First-principles data

Q: What does r2SCAN give for an O atom (neighbours Ga at 1.83 Å (which has 5 O), Ga at 1.85 Å (5 O), In at 2.35 Å (7 O)) in amorphous In-Ga-Zn oxide (In:Ga:Zn = 1:4:1) (defect-free, quenched sample 5) (remark: not checked against measurements; a learned potential made the glass)?
A: The initial-state O 1s core-level binding energy shift relative to the O average in the defect-free film is -0.82 eV.